Computed values

Calculations on P63mc ZnO containing 2.6×10²¹ cm⁻³ of P_Zn substitutional defects (6.25% of Zn sites) (periodic charge-neutral dopants, lattice of the undoped crystal from r2SCAN, site point group m, no spin-orbit coupling) with DFT-r2SCAN (remark: the same calculation in HSE06 missed its lab check) yield an optical effective mass along c (undoped host with as many electrons in rigid bands) of 0.570 m_e and an optical effective mass perpendicular to c (undoped host with as many electrons in rigid bands) of 0.592 m_e.
With rev-vdW-DF2, we obtain for the band of the O-H stretch of OH bonded to Hf (one mode per cell) at the reacting site before the step O-H* + ZrCl4 → O-ZrCl3* + HCl on hydroxylated monoclinic HfO2(-111), with 2.3 terminal OH and 2.3 bridging OH per nm² (1.3 nm² cell) a mean length of the stretching bonds of 0.972 Å.
Calculations on an isolated Zn adatom on the bare InAs(110) surface with r²SCAN+rVV10 (remark: this method missed its lab check on barriers) yield a hopping diffusion barrier in the easiest direction of 0.488 eV and a hopping diffusion barrier in the second easiest direction of 0.793 eV.
With optB88-vdW//rev-vdW-DF2, we obtain for atomic Si adsorbed on Ni-terminated δ-Ni2Si(100) (axes b < a < c) precovered with 2.9 PF3 per nm² (1.05 nm² cell) (remark: the same calculation in rev-vdW-DF2 missed its lab check on clean surfaces; the surface itself rearranges) a change in adsorption energy from the clean surface (positive if weaker) of 0.16 eV.
With DFT-r2SCAN, we obtain for N at the Ta Σ3 (111) symmetric tilt GB with [1-10] tilt axis (bcc) (Γ = 1/0.76 atoms/nm²) (remark: not checked against measurements; the host has moments that may be an artifact) a free-surface segregation energy from an interstitial site in bulk Ta (negative if bound) (solute at its most stable site on either fracture surface) of -0.20 eV.
Calculations on the O atom (of those within 4 Å) whose 1s level changes most at an O vacancy (charge +2) in a-InGaZnO (In:Ga:Zn = 2:1:3) with r²SCAN with half a core hole (remark: such values missed their lab check; a learned potential made the glass; some sites include a lasting rearrangement of the glass) yield a centroid of the O K-edge absorption (over 528 to 548 eV, with 1 eV broadening, calibrated to ZnO's measured peak, mean over the 5 sites where it's bonded to 1 In, 1 Ga and 2 Zn) of 538.84 eV, a centroid of the O K-edge absorption (over 528 to 548 eV, with 1 eV broadening, calibrated to ZnO's measured peak, mean over the 7 sites where it's bonded to 1 In and 3 Zn) of 538.56 eV, a shift of the onset of the O K-edge absorption (relative to the same atom without the defect, mean over 30 sites) of -0.19 eV, a shift of the onset of the O K-edge absorption (relative to the same atom without the defect, lowest of 30 sites) of -1.06 eV, a shift of the onset of the O K-edge absorption (relative to the same atom without the defect, highest of 30 sites) of 0.49 eV and a scatter (1σ) of the shift of the onset of the O K-edge absorption (over 30 sites) of 0.36 eV.
With optB86b-vdW on r²SCAN geometries, we obtain for Ru diffusion by exchange with a vacancy in cubic AlSc in #221 (initial configuration Ru on Sc site plus V(Sc), ground-state pair has Ru shifted to the Al site) (remark: not checked against measurements; may not be converged with the cell's size; the host rearranges differently round the pair and the lone vacancy) a solute-vacancy binding energy (positive if they attract) of 0.26 eV.
Calculations on an Al atom (in C2H6Al; bonded to 2 C, and to 2 O of the surface) of the adsorbed product of the step O-H* + AlMe3 → O-AlMe2* + CH4 on OH-terminated anatase TiO2(001) (4.7 terminal OH nm⁻²) (0.78 nm⁻² coverage) with HSE06 ΔSCF on r²SCAN+rVV10 geometries (remark: its lab check passed, but had no case like this; the real surface's full reconstruction is left out; its calibration, in a metal, may not carry over; the product may have lower forms) yield a core-level Al 2p3/2 binding energy (from the vacuum level of the adsorbate-free surface, calibrated to one measured line) of 78.10 eV.
Calculations on one Cl atom on free-standing monolayer h-BN with a six-atom pore (one ring) whose 6 edge atoms are each terminated by one H (landing-site geometry) with r²SCAN+rVV10 yield a distance from the sheet's mid-plane of 1.59 Å, a Bader charge of Cl of -0.64 e, a magnetic moment in the PAW sphere of Cl of 0.11 μB, a shortest distance from the guest Cl to the sheet's B of 1.91 Å, a largest displacement of an atom of the sheet of 0.64 Å and a net spin moment of 1 μB.
With RPBE-D3//r²SCAN+rVV10, we obtain for iPrOH adsorbed on bare bixbyite In2O3(111) (molecular adsorbate, areal density 0.56 nm⁻²) an adsorption energy (negative if bound) of -1.00 eV.
With TASK on r²SCAN geometries, we obtain for rutile GeO2 (P42/mnm) with Hf/(Hf+Ge) = 6.25% (2.2×10²¹ cm⁻³) (neutral dopants in a periodic supercell, undoped r2SCAN lattice parameters, without SOC) (remark: not checked against measurements) a dopant scattering potential for electrons (rms matrix element times cell volume, between states 0.90 Å⁻¹ apart and 1.89 eV from the band edge) of 19 eV Å³.
Calculations on hexagonal AlTi2C in #194 (MAX phase, [0001] uniaxial tension, transverse stresses relaxed) with DFT-r2SCAN yield a volume change (at 15% tensile strain) of 10.7 %, a volume change (at 17.5% tensile strain) of 12.7 %, a volume change (at 20% tensile strain) of 14.8 %, a volume change (at 22.5% tensile strain) of 16.9 %, a volume change (at 25% tensile strain) of 19.1 % and a volume change (at 27.5% tensile strain) of 21.3 %.
Calculations on a substitutional Cu impurity at the Zn site adjacent to a substitutional Ga impurity at the Zn site in zinc oxide (ZnO) (charge +1, spin 1/2, about C1 symmetry, nucleus: Ga with 4 O at 1.84 to 1.87 Å, part of the defect, 3.37 Å from the atom with the most spin) with r²SCAN on HSE06 geometries yield a quadrupole coupling eQVzz/h of ⁶⁹Ga of -7.39 MHz and a net spin on the atom (in its Voronoi cell) of 0.000 electrons.
Calculations on an ordered monolayer of the phosphonic acid C6H7O3P (R-PO(OH)2 → RPO3H* + ½ H2, R = phenyl) on (111) face of bare aluminum (grafting density 3.63 molecules/nm², 1 per simulation cell) with BEEF-vdW on rev-vdW-DF2 geometries (remark: this kind of calculation missed its lab check; such changes were mostly too negative; a thicker slab binds a little more weakly) yield a change in work function on coating of -1.69 eV.
Calculations on H3O⁺-assisted cleavage of the Si–O bond by H3PO4 in water for the Si(OH)2F-OSi(OH)3 cluster model of SiO2 (associative reaction path, 1 M etchant as a preformed complex, 3 added explicit waters) with LC-ωPBE-D3(BJ)/SMD//B3LYP-D4 (remark: this method missed its lab check) yield a Gibbs energy of the product complex relative to the separated reactants (25 °C) of 35.3 kJ/mol.
Calculations on the elementary step Ru(chd)(CO)3(ads) → Ru(cyclo[CH2CHCHCHCHCH])(CO)3(ads) + H(ads) on CO-precovered Ru(0001) (3.8 CO/nm²) (1.59 nm² cell, chd: 1,3-cyclohexadiene) with harmonic transition-state theory on optB88-vdW//rev-vdW-DF2 (remark: the same calculation in rev-vdW-DF2 missed its lab check on clean surfaces' barriers; may be too fast, as any rise to the separated fragments isn't counted) yield a log10 of the forward rate constant in s⁻¹ (200 °C) of 4.5, a log10 of the forward rate constant in s⁻¹ (300 °C) of 6.2, a log10 of the forward rate constant in s⁻¹ (400 °C) of 7.4 and a log10 of the reaction probability per collision from the gas (300 °C, if the layer doesn't block it) of 0.0.
Calculations on the conversion of adsorbed CH3C(O)2CHC(CH3)O and adsorbed oxygen into adsorbed CH3C(O)2CHC(CH2)O and adsorbed OH on Ir(100) with rev-vdW-DF2 (remark: not checked against measurements) yield a reaction energy (each species adsorbed separately) of -0.71 eV.
With LC-ωPBE-D3(BJ)/SMD//B3LYP-D4, we obtain for Si(CH3)(OH)2–OSiH3 + HF (aqueous Si–O cleavage, low-k organosilicate cluster model) (1 extra explicit H2O, etchant concentration 1 mol/L, stepwise via adduct) (remark: this method missed its lab check) a Gibbs energy of the reactant complex relative to the separated reactants (25 °C) of 21.2 kJ/mol, a Gibbs energy of the first transition state relative to the separated reactants (Si-F forms and 2 H transfers, 25 °C) of 90.9 kJ/mol, a Gibbs energy of the intermediate relative to the separated reactants (adduct, 25 °C) of 61.6 kJ/mol, a Gibbs energy of the second transition state relative to the separated reactants (Si-O breaks and 2 H transfers, 25 °C) of 81.4 kJ/mol and a Gibbs energy of the product complex relative to the separated reactants (25 °C) of 10.4 kJ/mol.
Calculations on the reaction Ni(CH2CHCH2)(Cp)* → Ni(CH2CHCH2)* + (Cp)* on Al/Ni-terminated NiAl(110) precovered with 12.8 Al per nm² (lateral cell area: 0.94 nm²) with RPBE//rev-vdW-DF2 (remark: the barrier may be far too high, as the path may not begin at the reactant's lowest pose; the saddle has no imaginary mode on a rigid slab; DFT didn't follow the whole path) yield an energy of the transition state relative to the gas-phase reactant of 0.29 eV.
With r²SCAN on r²SCAN+rVV10 geometries, we obtain for the adsorbed product of the step O-H* + Ta(NtBu)(NEt2)3 → O-Ta(NtBu)(NEt2)2* + HNEt2 on hydroxylated α-Al2O3(0001) termination with 15.3 μ-OH/nm² (0.73 nm⁻² coverage) (remark: the product may have lower forms) a shift of the vacuum level by the adsorbate (relative to the adsorbate-free surface) of 0.51 eV.
Calculations on an O atom (in C3H7O2V; bonded to V) of the adsorbed product of the step O-VO(OiPr)2* + H → O-VO(OiPr)* + iPrOH (earlier: VO(OiPr)3 binds at O-H and loses OiPr as iPrOH) on (101) face of alpha-cristobalite SiO2 carrying 4.9 hydroxyls per square nanometre as single silanols (0.61 nm⁻² coverage) with r²SCAN+rVV10 (remark: the product may have lower forms) yield a bond length O-V of 1.58 Å and a height above the adsorbate-free surface's top heavy atom of 2.2 Å.
With PBEsol on HSE06 geometries, we obtain for a substitutional N impurity at the O site adjacent to a substitutional W impurity at the In site in monoclinic IGZO (InGaZnO4) in #10 (Ga and Zn ordered in rows, charge +1, spin 1/2, on the In site with 6 O at a mean 2.19 Å and the O site with 1 Ga and 3 In at a mean 2.15 Å, about Cs symmetry, nucleus: O with 1 Ga at 1.96 Å and 3 In at 2.18 to 2.22 Å, 4.09 Å from the atom with the most spin, mean of 2 alike) (remark: sensitive to the k-mesh) an isotropic ¹⁷O hyperfine coupling a of -18.2 MHz, an axial ¹⁷O hyperfine coupling b (A∥ = a + 2b) of -1.63 MHz, a quadrupole coupling eQVzz/h of ¹⁷O of -1.51 MHz and a net spin on the atom (in its Voronoi cell) of 0.013 electrons.
With HISS, we obtain for a N vacancy adjacent to H at an interstitial site in beta-silicon nitride in #176 (N site with Si coordination number 3 and average bond distance 1.74 Å, supercell moment 0 μB for charge -2, 1 μB for charge -3) (remark: this method missed its lab check) a transition level above valence band (-2/-3) of 6.33 eV and a transition level below conduction band (-2/-3) of 0.30 eV.
With harmonic transition-state theory on r²SCAN+rVV10//rev-vdW-DF2, we obtain for O2* splitting into 2 O* on Rh(111) precovered with 2.5 Me-amd per nm² (1.57 nm² cell, Me-amd: N,N'-dimethylacetamidinate) (remark: the same calculation in rev-vdW-DF2 missed its lab check on clean surfaces' barriers; the slab's lower magnetic state isn't used) a log10 of the forward rate constant in s⁻¹ (200 °C) of 11.7, a log10 of the forward rate constant in s⁻¹ (300 °C) of 11.9, a log10 of the forward rate constant in s⁻¹ (400 °C) of 12.1 and a log10 of the backward rate constant in s⁻¹ (300 °C, per site at unit coverages) of -11.3.